Within PET-OMat-S (machine-learned potential), CeRu₂As₂ (I4/mmm) is found to have a shear modulus (VRH average) of 53.82 GPa, a Hill-averaged Young's modulus of 137.9 GPa, an elastic tensor component C11 of 201.6 GPa, an elastic tensor component C12 of 91.52 GPa, an elastic tensor component C13 of 72.04 GPa and an elastic tensor component C33 of 117.3 GPa.

Within SevenNet-l3i5 (machine-learned potential), Fe₃Pt₂Co₅ (P4/mmm) is found to have a shear modulus (VRH average) of 57.42 GPa, a Hill-averaged Young's modulus of 157.5 GPa, an elastic tensor component C11 of 221.7 GPa, an elastic tensor component C12 of 198.2 GPa, an elastic tensor component C13 of 190.4 GPa and an elastic tensor component C33 of 233.7 GPa.

Ti₂MnFePt₂Al₂ (P4̄m2) was studied in MACE-MPA-0 (machine-learned potential), where its shear modulus (VRH average) equals 60.51 GPa, its Hill-averaged Young's modulus equals 162.1 GPa, its elastic tensor component C11 equals 282.8 GPa, its elastic tensor component C12 equals 79.04 GPa, its elastic tensor component C13 equals 149.5 GPa and its elastic tensor component C33 equals 194.2 GPa.

Sn₂SiSSe₅ (P3m1) was studied in rVV10, where its shear modulus (VRH average) equals 17.10 GPa, its Hill-averaged Young's modulus equals 44.22 GPa, its elastic tensor component C11 equals 95.93 GPa, its elastic tensor component C12 equals 37.43 GPa and its elastic tensor component C13 equals 17.96 GPa.

Within GGA-PBEsol, Ag₂HgSnSe₃Te (Cm) is found to have a shear modulus (VRH average) of 13.15 GPa, a Hill-averaged Young's modulus of 36.18 GPa, a Poisson's ratio from the Hill-averaged bulk and shear moduli of 0.376, a polycrystalline P-wave velocity of 3.188 km s⁻¹, a polycrystalline shear wave velocity of 1.421 km s⁻¹ and a ΘD (elastic) of 155.9 K.

Within rev-vdW-DF2, Al6Se5S (P3m1) is found to have a shear modulus (VRH average) of 18.54 GPa, a Hill-averaged Young's modulus of 46.34 GPa, an elastic tensor component C11 of 94.46 GPa, an elastic tensor component C12 of 25.03 GPa and an elastic tensor component C13 of 10.36 GPa.

C26H8Br2F14N2O4 (P-1) was studied in r²SCAN+D3(BJ), where its shear modulus (VRH average) equals 3.90 GPa, its Hill-averaged Young's modulus equals 10.48 GPa and its Poisson's ratio from the Hill-averaged bulk and shear moduli equals 0.344.

Within MACE-MPA-0 (machine-learned potential), Ir₃CuAl₄ (P2/m) is found to have a shear modulus (VRH average) of 82.46 GPa, a Hill-averaged Young's modulus of 217.6 GPa, a Poisson's ratio from the Hill-averaged bulk and shear moduli of 0.320, a polycrystalline P-wave velocity of 5.262 km s⁻¹, a polycrystalline shear wave velocity of 2.709 km s⁻¹ and a ΘD (elastic) of 376.4 K.